Formula	Space group	Case	Functional	Remark	Result
Mg3Cd2ZnTe6	P-4m2	-	HSEsol	-	calculated smallest valence-to-conduction band gap at the same k-point 2.208 eV; directionally averaged hole effective mass (harmonic mean) 0.320 m_e
SbVO4	Cmc21	-	DFT-r2SCAN	-	formation energy from the elements -2.04 eV/atom
Ta$_4$FeP	P4/mcc	under biaxial strain of +2.4% in the (001) plane	DFT (LDA)	doubtful	Im(ñ) at 589 nm 3.078
CrPt$_4$	I4/m	-	MS0	not the ground state; doubtful: it includes the strain energy of another functional's geometry	formation energy from the elements -0.21 eV/atom
Cs$_2$CaMn$_2$Te$_4$	C2/m	-	DFT-PBEsol	-	conduction-band effective mass 3.18 m_e
ScICl	P$\bar{1}$	-	rev-vdW-DF2	doubtful: a label or description may not fit the structure that was computed	formation energy from the elements -1.76 eV/atom
RhCu$_2$Al$_3$	P$\bar{3}$m1	-	DFT-r2SCAN	-	cell parameter a 4.184 Å; cell length c 5.158 Å; ρ 6.604 g/cm3; average nearest-neighbour interatomic distance 2.549 Å
MgAlInGeO$_6$	R3	-	r²SCAN+rVV10	-	volume per atom 10.1 Å^3/atom
Ca$_5$Pt$_2$Sn	I4/mcm	in the unit cell of Sr$_5$Pt$_2$Sn	DFT-r2SCAN	-	average DOS within approximately ±0.4 eV of the Fermi level 0.487 states/eV per atom; modulus of rigidity (Hill average) 12.92 GPa; VRH Young's modulus 31.34 GPa; elastic tensor component C$_{11}$ 34.51 GPa; elastic tensor component C$_{12}$ 16.90 GPa; elastic tensor component C$_{13}$ 7.81 GPa
Pu$_2$SOF$_2$	I222	-	DFT-PBEsol	-	total magnetic moment per atom 1.67 μ_B/atom
Cu$_3$AsSeS$_3$	Amm2	-	DFT (LDA)	doubtful: it includes the strain energy of another functional's geometry	energy relative to the ordered Cm structure 1.234 meV per atom
SnZrVTe$_6$	Cm	-	rVV10	-	total magnetic moment per atom 0.10 μ_B/atom